* coincidence interface of Mo(110) with Si-terminated 3C-SiC(111), 6:5 surface unit cells, twist angle 19.5°, in-plane strain in SiC of 2.3% and 0.2%: r2SCAN (remark: an idealized interface) lowest formation energy of an interfacial Mo vacancy (against bulk Mo) 1.10 eV, lowest formation energy of an interfacial Mo interstitial (against bulk Mo) 1.99 eV